Computed values

Zn3CdMg2O6 (space group C2, No. 5) | GGA-PBE | avg. distance from Cd to its 4 NNs 2.200 Å | avg. distance from Mg to its 4 NNs 1.988 Å
Cd2P2O7 (cadmium pyrophosphate) (space group C2/m, No. 12) | GGA-PBE | avg. distance from Cd to its 4 NNs 2.290 Å
CdZn4S3Se2 (space group Cm, No. 8) | GGA-PBE | avg. distance from Cd to its 4 NNs 2.573 Å | avg. distance from Zn to its 4 NNs 2.419 Å
Be10ZnCdO12 (space group P1) | GGA-PBE | avg. distance from Cd to its 4 NNs 2.097 Å